| Compound | System | Functional | Remark | kt2 (electromechanical coupling) [%] |
|---|---|---|---|---|
| AlN (wurtzite), B content 16.7% and Lu content 16.7% of cation sites | σ = 0, single SQS configuration, Al₃₂B₈Lu₈N₄₈ | DFT-PBEsol | the same calculation in r2SCAN+rVV10 missed its lab check | 6.3 |
| wurtzite AlN with Ca on 16.7% of the cation sites and V on 8.33% of the cation sites | stress-free, one quasi-random Al36Ca8V4N48 cell | DFT-PBEsol | the same calculation in r2SCAN+rVV10 missed its lab check | 8.7 |
| wurtzite ZnO alloyed with Be at 8.33% of the cation sites | (0001) film, 0% biaxial strain, one Zn₄₄Be₄O₄₈ SQS | r2SCAN+rVV10 | not checked against measurements | 7.8 |
| wurtzite ZnO alloyed with Be at 33.3% of the cation sites | σ = 0, single SQS configuration, Zn₃₂Be₁₆O₄₈ | DFT (LDA) | not checked against measurements | 4.4 |